Calculated properties

r2SCAN meta-GGA run on ZrSc₃Sb₂ in P4̄m2, neutral zirconium interstitial, 24-atom cell, from the pure elements (remark: doubtful: a label or description may not fit the structure that was computed) finished: formation enthalpy = 3.20 eV
r2SCAN meta-GGA run on AlRu₆Ti₅ in Immm, neutral interstitial carbon atom, 24-atom cell, from the pure elements finished: formation enthalpy = 1.93 eV
r2SCAN meta-GGA run on Pd₉TiY₂ in P4/mmm, neutral palladium antisite on the yttrium site, 24-atom cell, from the pure elements finished: formation enthalpy = 3.54 eV
PET-OMat-S (machine-learned potential) run on Nb₆O in C2/m, neutral oxygen vacancy, 28-atom cell, Nb-rich finished: formation enthalpy = 0.24 eV
mBEEF run on ZnLaF₅ in C2/c, neutral interstitial oxygen atom, 28-atom cell, from the pure elements (remark: doubtful: it includes the strain energy of another functional's geometry) finished: formation enthalpy = 2.22 eV
HSE06 hybrid DFT run on ordered Sr₁.₂₅Ca₀.₇₅Si in Pm, neutral strontium vacancy (site 1 of 5), 24-atom cell, from the pure elements (remark: doubtful: it includes the strain energy of another functional's geometry) finished: formation enthalpy = 3.14 eV
DFT-LDA run on Al₅Ga₂As₇ in Imm2, neutral interstitial oxygen atom, 28-atom cell, from the pure elements (remark: doubtful: it includes the strain energy of another functional's geometry) finished: formation enthalpy = -2.12 eV
rVV10 run on Mo₂WSe₂Te₄ in P6̄m2, neutral molybdenum vacancy, 36-atom cell, from the pure elements finished: formation enthalpy = 2.53 eV
rev-vdW-DF2 run on BiSb₅Se₆Te₃ in P1, neutral bismuth interstitial, 30-atom cell, from the pure elements (remark: doubtful: it includes the strain energy of another functional's geometry) finished: formation enthalpy = 1.99 eV
AM05 run on ZnAu₂PtBa₆ in R3, neutral gold vacancy (next to 6 Ba and 1 Pt), 30-atom cell, from the pure elements (remark: doubtful: it includes the strain energy of another functional's geometry) finished: formation enthalpy = 1.09 eV
r2SCAN meta-GGA run on NbAg₃Se₂Te₂ in Cmm2, neutral niobium antisite on the tellurium site, 32-atom cell, from the pure elements finished: formation enthalpy = 5.26 eV
DFT (PBEsol) run on Hf3TaRu4 in P4/mmm, neutral Ru vacancy (14-fold site), 32-atom cell, from the pure elements finished: formation enthalpy = 1.95 eV
DFT-LDA run on GaY₄TeSe₂ in P2/m, neutral yttrium vacancy (next to 1 Ga, 3 Se and 2 Te), 32-atom cell, from the pure elements (remark: doubtful: it includes the strain energy of another functional's geometry) finished: formation enthalpy = 2.32 eV
MACE-MPA-0 (machine-learned potential) run on Co₄Fe₃Si in I4/mmm, neutral iron vacancy (8-fold site), 32-atom cell, from the pure elements finished: formation enthalpy = 1.32 eV
r²SCAN+SOC run on AgPd₃Ba₂Sb₄ in P4̄m2, neutral silver interstitial, 30-atom cell, from the pure elements (remark: doubtful: it includes the strain energy of another functional's geometry) finished: formation enthalpy = 1.44 eV
HSE06 hybrid DFT run on Pt₅Rh₃ in C2, neutral platinum vacancy (next to 6 Pt and 6 Rh), 32-atom cell, Pt-rich (remark: doubtful: it includes the strain energy of another functional's geometry) finished: formation enthalpy = 1.19 eV
DFT (PBEsol) run on AlCuIrZr in F4̄3m, neutral aluminum antisite on the zirconium site, 32-atom cell, from the pure elements finished: formation enthalpy = 0.33 eV
DFT-LDA run on Y4ZnSe3 in Pm-3m, neutral Zn vacancy, 32-atom cell, from the pure elements (remark: doubtful: it includes the strain energy of another functional's geometry) finished: formation enthalpy = 1.23 eV
DFT (PBEsol) run on BaSn2O3 in C2, neutral Ba vacancy (4-fold site), 36-atom cell, from the pure elements finished: formation enthalpy = 6.64 eV
r²SCAN+D3(BJ) run on SnTi₂ZrS₈ in P2/m, neutral sulfur vacancy (site 3 of 4), 24-atom cell, from the pure elements finished: formation enthalpy = 2.15 eV
DFT (PBEsol) run on TiCoInS₃ in P2₁/m, neutral indium antisite on the cobalt site, 36-atom cell, from the pure elements finished: formation enthalpy = 1.82 eV
rev-vdW-DF2 run on Al₂VTi in I4/mmm, neutral titanium antisite on the vanadium site, 36-atom cell, from the pure elements (remark: doubtful: it includes the strain energy of another functional's geometry) finished: formation enthalpy = -0.34 eV
DFT (PBEsol) run on CoIr₅Mg₂B₂ in P4/mbm, neutral cobalt vacancy, 40-atom cell, from the pure elements finished: formation enthalpy = 1.46 eV
SCAN+rVV10 run on FeNb₂B₂ in P4/mbm, neutral boron vacancy, 30-atom cell, from the pure elements (remark: doubtful: it includes the strain energy of another functional's geometry) finished: formation enthalpy = 2.94 eV
r2SCAN meta-GGA run on Hf2TaS4Se2 in P3m1, neutral Ta-on-Hf antisite (next to 6 S), 36-atom cell, from the pure elements (remark: doubtful: it includes the strain energy of another functional's geometry) finished: formation enthalpy = 2.16 eV
DFT (PBEsol) run on FeCo4Pt5 in Pmmm, neutral H interstitial, 40-atom cell, from the pure elements finished: formation enthalpy = 0.14 eV
r²SCAN+rVV10 run on Pt₂TiTa₂Se₁₀ in P1, neutral selenium vacancy (site 3 of 10), 30-atom cell, from the pure elements (remark: doubtful: it includes the strain energy of another functional's geometry) finished: formation enthalpy = 1.84 eV
r²SCAN+SOC run on Pd4Au3Al in I4/mmm, neutral Al-on-Au antisite (next to 4 Al and 8 Pd), 32-atom cell, from the pure elements (remark: doubtful: it includes the strain energy of another functional's geometry) finished: formation enthalpy = -2.13 eV
rVV10 run on Pt₃TeSSe₄ in P3m1, neutral tellurium antisite on the selenium site (site 4 of 4), 36-atom cell, from the pure elements finished: formation enthalpy = 0.02 eV
MACE-MPA-0 (machine-learned potential) run on Ir₃VY₂ in R3̄m, neutral vanadium vacancy, 24-atom cell, from the pure elements finished: formation enthalpy = 1.77 eV
DFT-LDA run on Sb2SeTe2, neutral Te-on-Se antisite in a sheet, 20-atom cell, from the pure elements (remark: doubtful: it includes the strain energy of another functional's geometry) finished: formation enthalpy = 0.09 eV
WC run on RuMo₄Ti₃N₈ in Cm, neutral interstitial oxygen atom, 32-atom cell, from the pure elements (remark: doubtful: it includes the strain energy of another functional's geometry) finished: formation enthalpy = 1.95 eV